Calculated properties

PBE0-D4//rev-vdW-DF2 gives solid Mn(C5H4tBu)2 (molecular solid, space group: P21/c, formula units per primitive cell: 2) (remark: the same calculation in rev-vdW-DF2 missed its lab check on differences between like compounds) a heat of sublimation at 298 K of 87.9 kJ mol⁻¹.

r2SCAN-D4//rev-vdW-DF2 predicts that the phase change VF5 (solid) → VF5 (gas) (chain structure, space group Pnma, 8 formula units per primitive cell) (remark: the same calculation in rev-vdW-DF2 missed its lab check on differences between like compounds) has a heat of sublimation at 298 K of 49.6 kJ mol⁻¹.

PBE0-D4//rev-vdW-DF2 predicts that solid Hf(C6H10NO2)2(OtBu)2 (C6H10NO2 has SMILES CC([O-])=CC(=O)N(C)C) (molecular solid, space group: C2/c, formula units per primitive cell: 2, packing: hypothetical, from the Ti analog) (remark: the same calculation in rev-vdW-DF2 missed its lab check on differences between like compounds) has a heat of sublimation at 298 K of 128.2 kJ mol⁻¹.

rev-vdW-DF2 predicts that solid MgNb2(C2H6O)2(OEt)12 (C2H6O has SMILES CCO) (molecular crystal, space group P-1, 1 formula unit per primitive cell, an ordered model of a disordered crystal) (remark: this method missed its lab check on differences between like compounds; this functional's sublimation energies depend on the pseudopotentials) has a heat of sublimation at 298 K of 173.8 kJ mol⁻¹.